Computed values

Calculations on monoclinic ordered Hf1.5Zr1.5N2O3 in Cm (+3% uniaxial strain along [010]) with r²SCAN yield an energy relative to the unstrained cell of 8.953 meV/atom and a uniaxial stress, positive in tension of 6.954 GPa.
With LDA, we obtain for tetragonal AlIn2Sb3 in I-4m2 a volume of 32 Å³/atom.
With PBE+U, we obtain for monoclinic Co2Cu3Ag8O10 in Cm a net magnetic moment of 0.0 μB/atom.
With PBE, we obtain for orthorhombic ordered W0.5Mo0.5 in Cmmm (+2% biaxial strain in the (010) plane, other dimensions held) a lowest optical phonon at the zone centre (negative if imaginary) of 119.7 cm⁻¹.